DFT results

[RPBE on rescaled r²SCAN geometries] tetragonal Ta4N3 (tantalum nitride) (space group I4/mmm), bound F–vacancy pair, with the vacancy on the N site,, symmetry-distinct N site of lowest energy, 5 F–Ta and 4 F–N contacts (remark: not checked against measurements; includes the vacancy's move to another kind of site): binding energy Eb between the vacancy and the F interstitial (zero-point vibrations omitted, positive if binding is favourable) = 0.89 eV, trapping energy of interstitial fluorine at the vacancy (positive if trapping is favourable, including r2SCAN zero-point energy) = 0.89 eV
[HSE06 hybrid DFT] wurtzite ZnO (space group P63mc), oxygen-site tellurium, charge +1, spin 1/2, about C1 symmetry, nucleus: O with 4 Zn at 1.94 to 1.99 Å, 3.25 Å from the atom with the most spin: a_iso(¹⁷O) = -11.4 MHz, anisotropic part b of the ¹⁷O hyperfine interaction (A∥ = a_iso + 2b) = -6.80 MHz, quadrupolar coupling constant χ of oxygen-17 = -1.67 MHz, asymmetry parameter of the electric-field-gradient (EFG) tensor = 0.64, Voronoi spin population of the atom = 0.039 electrons, net s-electron spin within the atom's projector augmented-wave sphere = 0.002 electrons
[r²SCAN + one-dimensional multiphonon theory with HSE06 coupling] rutile GeO2, oxygen-site nitrogen, μ_tot(q = +5) = 0 μB, μ_tot(q = +4) = 1 μB, q = +5 in a metastable atomic configuration (remark: it has rearranged away from the named sites; the same atoms are lower as another defect; an unsure charge correction; one charge would lose its carrier to a band; from an extrapolated curve; other routes probably dominate; such values missed their lab check badly, and real capture can be far faster): electron capture cross section by direct multiphonon emission at 300 K for the defect in charge state +5 = 2.6e-19 cm²
[rev-vdW-DF2] elementary step CH3C(C)(CH2)NH2* + * → CH3C(CH2)NH2* + C* on Pt(111): breaking C–C bond length in the transition state = 2.11 Å, magnitude of the TS imaginary frequency with the slab atoms held fixed = 401 cm-1, q_ads(TS), net Bader charge = 0.14 e, ΔZPE‡ (forward) = -0.07 eV
[ωB97X-D3(BJ)] gaseous PtO(CH2CHCH2)2 (remark: a species has a lower, rearranged form): electric dipole magnitude = 5.27 D
[r2SCAN meta-GGA] amorphous oxide with a metal composition of In:Ga:Zn = 1:2:1, O atom (bonded to 1 In, 1 Ga and 1 Zn; 3.22 Å from the defect) at an O vacancy holding one H (charge -1; as H on metal; the missing O was bonded to 1 In and 2 Ga; nearest metals Ga at 1.9 Å, Ga at 1.9 Å, Zn at 3.0 Å, Ga at 3.1 Å and Ga at 3.2 Å) (remark: not checked against measurements; a learned potential made the glass; it may ionize in a larger cell; metals trap two of the electrons, and in HSE06 such forms are almost never as stable as charge +1; includes a lasting rearrangement of the glass; without the cell's charged background, about 0.2 eV higher per unit of positive charge; with the core hole its sign may differ): O 1s BE shift (initial state only) vs. mean O BE of the defect-free film = -0.20 eV, initial-state ΔBE(O 1s) vs. the same atom without the defect = -0.09 eV
[r²SCAN+rVV10] Sc-doped monoclinic ZrO2 (P21/c) with Sc on 12.5% of cation sites and charge-compensating vacancies on 3.12% of O sites, epitaxially strained to the (001) plane of the polar phase at +2% biaxial strain, in its own lowest-energy orientation, single Zr28Sc4O62 SQS: effective coordination number (ECN) of Sc = 6.1, average bond length of Sc = 2.122 Å, effective coordination number (ECN) of Zr = 6.5, average bond length of Zr = 2.133 Å, effective coordination number (ECN) of O = 3.4, average bond length of O = 2.134 Å
[RPBE on r²SCAN geometries] tetragonal Ti-Al compound TiAl3 (space group I4/mmm), Sc dissolved, chemical-potential range limited by precipitation of the pure elements or by vacancies forming spontaneously, without other compounds as competing phases (remark: the same calculation in r2SCAN missed its lab check; this route is in doubt): equilibrium activation energy for diffusion by the Al vacancy mechanism, relative to its most stable site (Ti-rich limit) = 2.72 eV, equilibrium Ea for Al-vacancy-assisted diffusion from the ground-state site, Al-rich = 5.00 eV
[ωB97M-V//r²SCAN+rVV10] α-cristobalite SiO2(101) with 4.9 single silanols per nm², reaction O-V(NMe2)3* + H2O → O-V(NMe2)2(OH)* + HNMe2 (co-reactant's ligand exchange; following O-H* + V(NMe2)4 → O-V(NMe2)3* + HNMe2; the grafted V is bonded to one O of the surface), 1.63 nm² cell (remark: not checked against measurements; the reference surface isn't in its lowest form; the reference surface relaxed to a lower form): adsorption energy prior to reaction, negative for binding = -0.53 eV, overall reaction energy, from separated reactants to separated products = -0.18 eV, E(separated products, best site found) − E(separated reactants) = -0.41 eV, product-complex energy relative to the separated reactants (products adsorbed, not yet desorbed) = -0.82 eV, E_des (product) = 0.64 eV
[r²SCAN ΔSCF on r²SCAN+rVV10 geometries] Ir(111), with a quarter layer of O in fcc hollows (2×2), C atom (bonded to N and 3 C) of intact adsorbed tBuNH2, coverage 0.98 per nm² (remark: its lab check passed, but had no case like this): C 1s core-level binding energy relative to EF (calibrated against one experimental peak) = 285.81 eV
[r²SCAN+rVV10] non-crystalline Nb2O5, reaction Nb-O + HBr → Nb-Br + H-O of one molecule with one Nb-O bond, prior to the molecule's arrival, at one 3.39 Å Nb–O bond chosen for a low transition state, attacked Nb bonded to 5 O, leaving O bonded to 2 Nb at 113° and 134° to it (remark: a learned potential made the glass): Bader charge on Nb at the site of attack = 2.77 e, net atomic charge of the leaving O from Bader analysis = -1.08 e
[LAK on r²SCAN geometries] amorphous In-Zn-O with In:Zn = 2:1, In atom (bonded to 5 O at 2.07 to 2.23 Å), quenched, defect-free, sample ID 7 (remark: such values missed their lab check, which had only other elements; a learned potential made the glass; the sign means little, as η is near 1): ¹¹⁵In nuclear quadrupole coupling constant (C_Q) = 226 MHz
[optB88-vdW//rev-vdW-DF2] CO adsorbed on Ru/Si-terminated CsCl-type RuSi(110) precovered with 6.2 CO per nm², periodic surface cell of 0.97 square nanometres (remark: the same calculation in rev-vdW-DF2 missed its lab check on clean surfaces): Ead (negative = bound) = -1.32 eV, change in adsorption energy relative to the clean surface (positive = weaker binding) = 0.39 eV
[PBEsol ΔSCF on HSE06 geometries] SiO2/4H-SiC structure (polar faces) after nitridation, O atom (bonded to 2 Si at 1.58 to 1.69 Å with an angle of 145°; 2.3 Å from the defect's centre; 0.9 Å into the amorphous SiO2 from the interface at the C face (000-1) of 4H-SiC) at interstitial H (charge -1; 0.2 Å into the amorphous SiO2 from the interface at the C face (000-1) of 4H-SiC) in a stack (remark: atoms' shifts narrowly missed their lab check; one small model of the interface; atoms move off their sites): ΔBE (O 1s, same atom, with defect minus without) = -1.48 eV, initial-state component of the O 1s CLS vs. the same atom in the defect-free cell = -1.68 eV, core-hole screening contribution to the O 1s shift with respect to the same atom in the absence of the defect = 0.20 eV
[r2SCAN meta-GGA] V_O with added H near the a-ZrO2/a-SiO2 interface, 0.3 Å into the a-ZrO2 from interface 1 (remark: one site in one model; includes a wider rearrangement of the stack; its depth differs with its charge; not checked against measurements): H binding energy at fixed charge state q = -1 (free-atom reference, positive = bound) = 3.27 eV, energy required to remove the H atom to a free atom, with the Fermi level at the CBM of amorphous ZrO2 = 3.27 eV
[rev-vdW-DF2//r²SCAN+rVV10] GeH4 adsorbed on fluorinated anatase TiO2(101), with 5.2 terminal F and 5.2 bridging F per nm², coverage 0.86 per nm², intact (remark: not checked against measurements): energy of adsorption, negative when adsorption is favorable = -0.15 eV
[LC-ωPBE-D3(BJ)/SMD//B3LYP-D4 with no outer waters and a literature proton hydration energy] equilibrium [Ce(SO4)(H2O)7]²⁺ + H2O ⇌ [Ce(SO4)(OH)(H2O)7]⁺ + H⁺ in aqueous solution, ligand, in any protonation state: sulfate (remark: the same calculation in ωB97M-V/SMD missed its lab check; the method's mean absolute error on like measurements is 4.1 log units): −log Ka at 25 °C = -1.3
[ωB97M(2) with measured sublimation enthalpies and rev-vdW-DF2's formation energy of the solid] the reaction NiCp2(g) + SiH2I2(g) → NiSi(s) + 2 CpH(g) + I2(g) (remark: the same calculation in ωB97M-V missed its lab check): ΔHr at 298 K = 0.47 eV
[r2SCAN meta-GGA] 4H-SiC (space group P63mc), F on C's site next to Ga on Si's site, in its lowest form at each charge (remark: not checked against measurements): lowest eigenvalue of the elastic dipole tensor in charge state 0 (positive for lattice expansion) = -0.9 eV, middle principal value of the elastic dipole tensor Pij at q = 0 (positive = expands the crystal) = 10.1 eV, largest principal value of the elastic dipole tensor in charge state 0 (positive for lattice expansion) = 26.5 eV
[HSE06 on r²SCAN geometries] amorphous In-Zn-O with In:Zn = 1:1, O atom (bonded to 2 In and 1 Zn; 3.37 Å from the defect) at an O vacancy with one H 4.6 Å away (charge -1; as H on metal; the missing O was bonded to 3 In and 1 Zn; the metals nearest to the vacant site are In at 1.7 Å, In at 2.3 Å, In at 2.5 Å, In at 2.5 Å and Zn at 3.5 Å) (remark: such values missed their lab check; a learned potential made the glass; it may ionize in a larger cell; metals trap two of the electrons, and in HSE06 such forms are almost never as stable as charge +1): ¹⁷O NMR quadrupolar coupling parameter C_Q = 4.19 MHz
[PBEsol on r²SCAN+rVV10 geometries] a free-standing (001) film of 2 cation layers cut from monoclinic (P21/c) Hf0.5Zr0.5O2, Hf and Zr in alternate planes, with 2 × (O replaced by 2 F) on each face per 27 Å² cell (remark: not checked against measurements; the bare film is only metastable): reaction energy relative to the bare film per O replaced by 2 F, consuming HF and releasing H2O (negative if favorable) = -2.271 eV
[LC-ωPBE + transition-state theory with a kT/h prefactor] an O vacancy near the interface of amorphous La2O3 on amorphous SiO2, 1.2 Å into the amorphous SiO2 from interface 1, total charge 0, reaction: Si-Si + a free H atom → Si• + H-Si, or a bridge of H (remark: one path at one site in one model; not checked against measurements): log10 kr (s⁻¹, ZPE-corrected, T = 125 °C) = -0.8, log10 kr (s⁻¹, ZPE-corrected, T = 400 °C) = 5.1
[r²SCAN-D4//PBE0-D3(BJ)] gas-phase reaction CH3CH2N(CH3)CH3 → HN(CH3)2 + C2H4 (remark: not checked against measurements): ΔHr(T = 298 K) = 92.9 kJ mol⁻¹
[HSE06 hybrid DFT] wurtzite AlN (space group P63mc), yttrium–zirconium defect pair (Y_Al–Zr_Al), charge 0, spin 1/2, about Cs symmetry, nucleus: Al with 4 N at 1.84 to 1.90 Å, 5.59 Å from the atom with the most spin, mean of 2 alike (remark: rough, as it's sensitive to the k-mesh; the isotropic part lacks core polarization): a_iso(²⁷Al) = 4.00 MHz, ²⁷Al dipolar hyperfine coupling b (A∥ = a_iso + 2b) = 0.25 MHz
[DFT (PBEsol)] bare Mo(110), band of the C-H stretch of CH bonded to two C, Mo and Pt (mixed with the C-H stretch of CH bonded to two C and three Mo; one mode per cell) at the reacting site after the step Pt(MeCp)Me3 → Pt(MeCp)Me2* + Me*, 1.1 nm² cell (remark: other bonds also changed, which the equation doesn't show; the product may have lower forms): average length of the bonds undergoing the stretching vibration = 1.106 Å
[rev-vdW-DF2//r²SCAN+rVV10] (100) surface of HfF4, reaction Hf(NH2)* + F* + NH3(g) → Hf(NH2)2* + HF(g) at a top Hf atom (originally bonded to 6 F), in-plane supercell area: 1.52 nm2 (remark: not checked against measurements): reaction energy of the ligand's uptake = 0.86 eV
[DFT-LDA] wurtzite Zn0.67Mg0.33O with Sn on 4.17% of the cation sites and compensating vacancies on 4.17% of the cation sites, stress-free, one quasi-random Zn28Mg16Sn2O48 cell, uniform polarization reversal through the layered hexagonal structure (remark: the same calculation in r2SCAN+rVV10 missed its lab check; real films switch at far lower fields): forward-switching intrinsic Ec, from the steepest gradient of the energy–polarization path = 5.3 MV/cm, intrinsic coercive field from max. dE/dP along the path, backward switching = 6.5 MV/cm
[r²SCAN+rVV10] shorted metal-ferroelectric-metal structure of Pca2_1 ZrO2(001) with W(110) as top and bottom electrodes, 8 cation planes thick, bcc W strained to fit the film, abrupt single-domain model, polarization counted from cubic fluorite, polarized from bottom to top, with one O moved from the film's outermost layer into the electrode at the top interface, one per 80 Å², neutral cell, planes counted from the interface that the polarization points away from (remark: not checked against measurements): DOS(EF) of cation plane 1 = 0.092 per eV per cation, DOS(EF) of cation plane 2 = 0.0060 per eV per cation, DOS(EF) of cation plane 3 = 0.00029 per eV per cation, DOS(EF) of cation plane 4 = 2.3e-05 per eV per cation, DOS(EF) of cation plane 5 = 4.4e-05 per eV per cation, DOS(EF) of cation plane 6 = 0.00069 per eV per cation
[DFT-LDA] uncharged 180° domain wall in an SnS-type monolayer of GeSe, at +2% strain along the armchair axis with the other axis held, started on a row with an upper metal, two walls per 10 cells (remark: not checked against measurements; the wall may be at a saddle, and functionals differ widely): DW energy EDW (negative if the striped state is preferred) = 45.70 meV/Å, wDW from the steepest inter-row gradient = 9.5 Å, maximum polar displacement within a domain as a fraction of the single-domain value = 0.93
[harmonic transition-state theory on rev-vdW-DF2] the reaction TiF4* + H* → TiF3* + HF* on Al-terminated γ-TiAl(110) precovered with 8.8 H per nm², 1.37 nm² cell (remark: this method missed its lab check on clean surfaces' barriers; a lower path, on which other bonds change too, may exist; only an estimate, as no saddle converged; may be too fast, as any rise to the separated fragments isn't counted): 200 °C forward rate constant per site at unit coverages, log10(k/s⁻¹) = -11.0, 300 °C forward rate constant per site at unit coverages, log10(k/s⁻¹) = -6.6, 400 °C forward rate constant per site at unit coverages, log10(k/s⁻¹) = -3.6
[HSE06 on r²SCAN+rVV10 geometries] antipolar Pbca HfO2 co-doped with 12.5% Y and 6.25% Ti on the cation sublattice and charge-compensated by 3.12% vacancies on the O sublattice, cell and ions relaxed to zero stress, single Hf26Y4Ti2O62 SQS cell (remark: not checked against measurements; the polar phase is strongly distorted): energy relative to the polar orthorhombic Pca2_1 phase = -8.9 meV per formula unit
[r²SCAN+rVV10] pristine (10-10) facet of β-phase Si3N4, C atom (bonded to 3 H and C) of intact adsorbed acetic acid, areal coverage of 0.76 per square nanometer (remark: at best metastable, as a reacted form is lower; a bond of the surface opens): bond length d(C-H) = 1.09 Å, bonded C–C distance = 1.50 Å, height h above the top non-H atom of the adsorbate-free slab = 3.1 Å